{"formula": "CuXeI", "sg": "P4/nmm", "case": "(102) surface plane", "xc": "r2SCAN+D4", "surface energy γ [J m⁻²]": 0.10}